Calculated properties

trigonal C1 Mo1 N1 Nb1 (space group P3m1), boron on the carbon site (B_{C}), substituted fraction x = 1/9; SevenNet-l3i5 (machine-learned potential); substitution energy: -0.6 eV
CdMnTe2 (space group P3m1), (11-20) surface, 4.5 Å film; DFT (PBEsol) (remark: not the ground state); largest spin moment on one atom: 4.272 μB
monoclinic Mo3 Re1 S5 Se3 (space group Pm); DFT-LDA; volume: 18 Å³/atom
rhombohedral LiBiF6 (lithium hexafluorobismuthate) (space group R-3), hafnium on the bismuth site (Hf_{Bi}), substituted fraction x = 1/4; DFT (PBE); lattice constant a: 5.462 Å; lattice constant c: 14.14 Å; mean distance from the doped site to its 6 nearest neighbours: 2.008 Å; change in volume per atom: 2.653 %
orthorhombic Ir1 S1 Sb1 (space group Pmn2_1); PW91; calculated smallest direct gap: 0.919 eV
B2 ScAl (space group Pm-3m), Pd substituting for Al, 1 in 16; DFT (PBE); substitution energy: -0.7 eV
triclinic Al3 Ga1 P4 (space group P1), neutral gallium-on-phosphorus antisite (Ga_{P}) (site 2 of 4), 32 atoms/cell; r2SCAN meta-GGA; mean outward shift of the defect site's first shell of neighbours: 0.115 Å; largest shift of a host atom: 0.142 Å
orthorhombic Hf3 N4 V1 (space group Cmmm), boron on the nitrogen site (B_{N}) (next to 5 Hf and 1 V), substituted fraction x = 1/16; DFT (PBEsol); spin polarisation near the Fermi level: 4.28 %